{"formula": "LiP₂S₆Y", "sg": "P-31c", "xc": "r2SCAN meta-GGA", "ion-clamped dielectric constant": 4.87}
{"formula": "N₂Na₂O₅", "sg": "P1", "xc": "r2SCAN meta-GGA", "ion-clamped dielectric constant": 2.18, "lowest Γ-point optical vibrational wavenumber [cm^-1]": 61, "highest zone-centre vibrational frequency including the LO shift [cm^-1]": 1483, "average frequency of the IR-active modes [cm^-1]": 110}
{"formula": "BaLa₂O₄", "sg": "Fd-3m", "xc": "r2SCAN meta-GGA", "ion-clamped dielectric constant": 3.71, "lowest Γ-point optical vibrational wavenumber [cm^-1]": 69, "highest zone-centre vibrational frequency including the LO shift [cm^-1]": 492}
{"formula": "ferruccite (BF₄Na)", "xc": "DFT (PBEsol)", "ion-clamped dielectric constant": 1.78, "lowest Γ-point optical vibrational wavenumber [cm^-1]": 42, "highest zone-centre vibrational frequency including the LO shift [cm^-1]": 1157, "vibrational frequency of sodium moving in phase with its own copies [cm^-1]": 157}
{"formula": "Li3Ca2Cl7", "sg": "P-1", "xc": "r2SCAN meta-GGA", "ion-clamped dielectric constant": 2.71}
{"formula": "Rb3GeS3", "sg": "C2/m", "xc": "r2SCAN meta-GGA", "ion-clamped dielectric constant": 3.60}
{"formula": "K₂NiTe", "sg": "Cmcm", "xc": "r2SCAN meta-GGA", "ion-clamped dielectric constant": 10.93}
{"formula": "Li₂O₂", "sg": "Pmmn", "xc": "r2SCAN meta-GGA", "ion-clamped dielectric constant": 2.74, "frequency of the lowest-lying optical mode [cm^-1]": 113, "highest zone-centre vibrational frequency including the LO shift [cm^-1]": 867, "Pekar factor 1/ε∞ − 1/ε_0": 0.250}